At the DFT-PBEsol level, NiAs-type NiPb shows a direction-averaged CLTE (PBEsol, full QHA, T = 300 K) of 15.8 ppm/°C, a fraction of the positive thermal expansion canceled by negative-Grüneisen modes at 300 K (PBEsol) of 0.0 % and a mean linear CTE mismatch vs 21 × 10⁻⁶/K at 300 K (PBEsol) of 6.6 ppm/°C.
According to DFT-PBEsol, tetragonal YNiC [P4₂/mmc] has a direction-averaged CLTE (PBEsol, full QHA, T = 300 K) of 6.2 ppm/°C and a fraction of the positive thermal expansion canceled by negative-Grüneisen modes at 300 K (PBEsol) of 0.0 %.
According to DFT-PBEsol, cubic Ho₂TcIn [Fm3̄m] has a direction-averaged CLTE (PBEsol, full QHA, T = 300 K) of 10.0 ppm/°C and a fraction of the positive thermal expansion canceled by negative-Grüneisen modes at 300 K (PBEsol) of 0.0 %.
At the DFT-PBEsol level, cubic TbHg [Pm3̄m] shows a direction-averaged CLTE (PBEsol, full QHA, T = 300 K) of 14.2 ppm/°C, a fraction of the positive thermal expansion canceled by negative-Grüneisen modes at 300 K (PBEsol) of 5 % and a mean linear CTE mismatch vs 21 × 10⁻⁶/K at 300 K (PBEsol) of 8.0 ppm/°C.
According to DFT-PBEsol, orthorhombic YRu₂B₂ [Fddd] has a direction-averaged CLTE (PBEsol, full QHA, T = 300 K) of 5.0 ppm/°C and a fraction of the positive thermal expansion canceled by negative-Grüneisen modes at 300 K (PBEsol) of 4 %.
According to DFT-PBEsol, tetragonal HfGeTe [P4/nmm] has a direction-averaged CLTE (PBEsol, full QHA, T = 300 K) of 10.8 ppm/°C and a fraction of the positive contribution to thermal expansion canceled by modes with negative Grüneisen parameters at 300 K (PBEsol) of 0.0 %.
At the DFT-PBEsol level, orthorhombic Ca₃Au₄Zn₂Ga₅ [Immm] shows a direction-averaged CLTE (PBEsol, full QHA, T = 300 K) of 20.5 ppm/°C, a fraction of the positive thermal expansion canceled by negative-Grüneisen modes at 300 K (PBEsol) of 0.0 % and a mean linear CTE mismatch vs 21 × 10⁻⁶/K at 300 K (PBEsol) of 2.9 ppm/°C.
At the PBEsol, fully quasi-harmonic level, triclinic CaSeO₂ [P1] shows a direction-averaged CLTE (PBEsol, full QHA, T = 300 K) of 26.5 ppm/°C.